First-principles data

Task: estimate the r2SCAN+rVV10 result for polar orthorhombic (Pca21) HfO2 with Y on 6.25% of the cation sites and compensating vacancies on 1.56% of the O sites ((111)-oriented film at -2% epitaxial strain, biaxial, one Hf30Y2O63 special quasirandom structure, uniform switching in which polar layers become spacers and vice versa).
Answer: average relative displacement of anions and cations on polarization reversal 0.564 Å and mean effective charge of an anion over its switching displacement -1.96 e

Q: What does r2SCAN+rVV10 give for polar orthorhombic (Pca21) ZrO2 ((011) film at +3% biaxial strain, uniform polarization reversal with the polar and spacer layers swapping roles)?
A: The average relative displacement of anions and cations on polarization reversal is 0.496 Å and the mean effective charge of an anion over its switching displacement is -1.92 e.

Q: What does r2SCAN+rVV10 give for Pca2₁ ZrO2 with Y on 6.25% and Mo on 3.12% of the cation sites (fully relaxed, one Zr29Y2MoO64 SQS, uniform shift-across (SA) switching path through Pbcm, O passing through the cation planes)?
A: The average relative displacement of anions and cations on polarization reversal is 0.705 Å and the mean effective charge of an anion over its switching displacement is -2.02 e.

Q: What does r2SCAN+rVV10 give for polar o-HfO2 with 6.25% of the cations replaced by Ti ((001)-oriented film at +1% epitaxial strain, biaxial, one Hf30Ti2O64 special quasirandom structure, uniform switching through the Pbcm phase, oxygen ions passing through the cation planes)?
A: The average relative displacement of anions and cations on polarization reversal is 0.716 Å and the mean effective charge of an anion over its switching displacement is -2.07 e.

Task: estimate the r2SCAN+rVV10 result for polar o-HfO2 with 12.5% of the cations replaced by Ce ((001)-oriented film at -2% epitaxial strain, biaxial, one Hf28Ce4O64 special quasirandom structure, uniform switching through the Pbcm phase, oxygen ions passing through the cation planes).
Answer: average relative displacement of anions and cations on polarization reversal 0.739 Å and mean effective charge of an anion over its switching displacement -2.00 e

Q: What does r2SCAN+rVV10 give for polar orthorhombic (Pca21) Hf0.5Zr0.5O2 with Ba on 3.12% of the cation sites and compensating vacancies on 1.56% of the O sites ((001) film at -1% biaxial strain, one quasi-random Zr16Hf15BaO63 cell, uniform polarization reversal through the tetragonal structure)?
A: The average relative displacement of anions and cations on polarization reversal is 0.523 Å and the mean effective charge of an anion over its switching displacement is -2.01 e.

Task: estimate the r2SCAN+rVV10 result for wurtzite ZnS doped with 33.3% Ca on the cation sites (zero stress, single Zn32Ca16S48 SQS, homogeneous polarization switching via the nonpolar h-BN-like phase).
Answer: average relative displacement of anions and cations on polarization reversal 1.369 Å and mean effective charge of an anion over its switching displacement -2.00 e